Q: What does HSE06 + spin-orbit coupling give for holes in In3SiF7 (Cm)?
A: The (S²σ/τ)_max at T = 300 K is 18 ×10¹⁰ W/(m K² s), the (S²σ/τ)_max at T = 600 K is 33 ×10¹⁰ W/(m K² s) and the (S²σ/τ)_max at T = 900 K is 43 ×10¹⁰ W/(m K² s).

Q: What does r2SCAN + spin-orbit coupling give for electrons in RhSi (P21/c) (remark: The undoped crystal's own electrons and holes change the coefficient by 10 μV/K or more up to 10²¹ per cm³ at 300 K, up to 10²¹ at 600 K and up to 10²¹ at 900 K, and the second set's often at heavier doping and lower temperature too. Those values hang on the overlap, and on giving electrons and holes the same relaxation time. HSE06 gives these bands no gap)?
A: The (S²σ/τ)_max at T = 300 K is 7.0 ×10¹⁰ W/(m K² s), the (S²σ/τ)_max at T = 600 K is 16 ×10¹⁰ W/(m K² s) and the (S²σ/τ)_max at T = 900 K is 23 ×10¹⁰ W/(m K² s).

Task: estimate the HSE06 + spin-orbit coupling result for electrons as charge carriers in monoclinic InSb₃S₆ (P2₁/m).
Answer: (S²σ/τ)_max at T = 300 K 9.2 ×10¹⁰ W/(m K² s), (S²σ/τ)_max at T = 600 K 15 ×10¹⁰ W/(m K² s) and (S²σ/τ)_max at T = 900 K 25 ×10¹⁰ W/(m K² s)

Q: What does HSE06 + spin-orbit coupling give for electrons as charge carriers in orthorhombic GaGeF₅ (Immm)?
A: The (S²σ/τ)_max at T = 300 K is 8.8 ×10¹⁰ W/(m K² s), the (S²σ/τ)_max at T = 600 K is 24 ×10¹⁰ W/(m K² s) and the (S²σ/τ)_max at T = 900 K is 38 ×10¹⁰ W/(m K² s).

Q: What does r2SCAN + spin-orbit coupling give for hole-type charge carriers in triclinic Na₂H₄Te₂O₇ (P1̄)?
A: The (S²σ/τ)_max at T = 300 K is 9.4 ×10¹⁰ W/(m K² s), the (S²σ/τ)_max at T = 600 K is 11 ×10¹⁰ W/(m K² s) and the (S²σ/τ)_max at T = 900 K is 13 ×10¹⁰ W/(m K² s).

Q: What does r2SCAN + spin-orbit coupling give for hole-type charge carriers in kesterite-type ZnAg₂GeSe₄ (remark: The undoped crystal's own electrons and holes change the coefficient by 10 μV/K or more up to 10¹⁹ per cm³ at 900 K, and the second set's often at heavier doping and lower temperature too. Those values, of which some even have their sign reversed, hang on the gap, and on giving electrons and holes the same relaxation time. r2SCAN usually makes a gap too narrow. HSE06 gives these bands a gap of 1.23 eV)?
A: The peak relaxation-time-normalized power factor at 300 K with S at least 100 μV K⁻¹ in absolute value is 9.8 ×10¹⁰ W/(m K² s).

Task: estimate the r2SCAN + spin-orbit coupling result for electrons as charge carriers in tetragonal SnSr₄Te₅ (I4/mmm) (remark: The undoped crystal's own electrons and holes change the coefficient by 10 μV/K or more up to 10¹⁸ per cm³ at 900 K, and the second set's often at heavier doping and lower temperature too. Those values hang on the gap, and on giving electrons and holes the same relaxation time. r2SCAN usually makes a gap too narrow. HSE06 gives these bands a gap of 1.08 eV).
Answer: (S²σ/τ)_max at T = 300 K 15 ×10¹⁰ W/(m K² s), (S²σ/τ)_max at T = 600 K 44 ×10¹⁰ W/(m K² s) and (S²σ/τ)_max at T = 900 K 77 ×10¹⁰ W/(m K² s)

Q: What does r2SCAN + spin-orbit coupling give for holes in LiSr2ReO6 (I4/m)?
A: The (S²σ/τ)_max at T = 300 K is 32 ×10¹⁰ W/(m K² s), the (S²σ/τ)_max at T = 600 K is 46 ×10¹⁰ W/(m K² s) and the (S²σ/τ)_max at T = 900 K is 50 ×10¹⁰ W/(m K² s).

Task: estimate the HSE06 + spin-orbit coupling result for holes in HgCdO2 (C2/m).
Answer: (S²σ/τ)_max at T = 300 K 46 ×10¹⁰ W/(m K² s), (S²σ/τ)_max at T = 600 K 94 ×10¹⁰ W/(m K² s) and (S²σ/τ)_max at T = 900 K 120 ×10¹⁰ W/(m K² s)

Q: What does r2SCAN + spin-orbit coupling give for electrons as charge carriers in enargite (Cu₃AsS₄) (remark: The undoped crystal's own electrons and holes change the coefficient by 10 μV/K or more up to 10¹⁸ per cm³ at 300 K, up to 10¹⁹ at 600 K and up to 10²⁰ at 900 K, and the second set's often at heavier doping and lower temperature too. Those values hang on the gap, and on giving electrons and holes the same relaxation time. r2SCAN usually makes a gap too narrow. HSE06 gives these bands a gap of 0.94 eV)?
A: The peak relaxation-time-normalized power factor at 300 K with S at least 100 μV K⁻¹ in absolute value is 8.8 ×10¹⁰ W/(m K² s).

Q: What does r2SCAN + spin-orbit coupling give for electrons as charge carriers in triclinic Ga₃ZnON₃ (P1)?
A: The (S²σ/τ)_max at T = 300 K is 1.7 ×10¹⁰ W/(m K² s), the (S²σ/τ)_max at T = 600 K is 4.8 ×10¹⁰ W/(m K² s) and the (S²σ/τ)_max at T = 900 K is 8.6 ×10¹⁰ W/(m K² s).

Task: estimate the DFT-HSE06 result for electrons as charge carriers in cubic BiPtHo (F4̄3m).
Answer: (S²σ/τ)_max at T = 300 K 2.6 ×10¹⁰ W/(m K² s), (S²σ/τ)_max at T = 600 K 12 ×10¹⁰ W/(m K² s) and (S²σ/τ)_max at T = 900 K 35 ×10¹⁰ W/(m K² s)

Task: estimate the r2SCAN + spin-orbit coupling result for electrons as charge carriers in cubic ScRb₃Cl₆ (Fm3̄m).
Answer: (S²σ/τ)_max at T = 300 K 17 ×10¹⁰ W/(m K² s), (S²σ/τ)_max at T = 600 K 16 ×10¹⁰ W/(m K² s) and (S²σ/τ)_max at T = 900 K 14 ×10¹⁰ W/(m K² s)

Q: What does HSE06 + spin-orbit coupling give for hole-type charge carriers in cubic ordered Ga₀.₈₇₅Al₀.₁₂₅Sb (F4̄3m)?
A: The peak relaxation-time-normalized power factor at 600 K with S at least 100 μV K⁻¹ in absolute value is 13 ×10¹⁰ W/(m K² s) and the peak relaxation-time-normalized power factor at 900 K with S at least 100 μV K⁻¹ in absolute value is 31 ×10¹⁰ W/(m K² s).

Q: What does HSE06 + spin-orbit coupling give for holes in SrZr(AsO4)2 (C2/m)?
A: The (S²σ/τ)_max at T = 300 K is 14 ×10¹⁰ W/(m K² s), the (S²σ/τ)_max at T = 600 K is 20 ×10¹⁰ W/(m K² s) and the (S²σ/τ)_max at T = 900 K is 23 ×10¹⁰ W/(m K² s).

Q: What does HSE06 + spin-orbit coupling give for hole-type charge carriers in alpha-mercuric iodide (P4₂/nmc)?
A: The peak relaxation-time-normalized power factor at 300 K with S at least 100 μV K⁻¹ in absolute value is 3.0 ×10¹⁰ W/(m K² s) and the peak relaxation-time-normalized power factor at 600 K with S at least 100 μV K⁻¹ in absolute value is 12 ×10¹⁰ W/(m K² s).